Formula  Space group  Method  Volume [Å³/atom]
Ga3PAsSb  P3m1  MACE-MPA-0 (machine-learned potential)  24.7
ordered SnS0.25Se1.75  C2, no. 5  r2SCAN meta-GGA  32.1
AlGaB2P4  P-42m  DFT (PBEsol)  15.6
RuCoCu2  P3m1, no. 156  DFT (PBEsol)  11.8